First-principles data

formula, symmetry, system, functional, result
wurtzite CdSe, P63mc, interstitial Cr, HSE06, minimum Cr–Se interatomic distance in charge state +2 2.71 angstrom; minimum Cr–Se interatomic distance in charge state +1 2.83 angstrom
ZnSe, -, point defect Cr_Zn, r2SCAN, minimum Cr–Se interatomic distance in charge state +2 2.39 angstrom; displacement of Cr from the lattice site in charge state +2 0.06 angstrom; minimum Cr–Se interatomic distance in charge state +1 2.45 angstrom; displacement of Cr from the lattice site in charge state +1 0.08 angstrom; minimum Cr–Se interatomic distance in charge state 0 2.49 angstrom; displacement of Cr from the lattice site in charge state 0 0.02 angstrom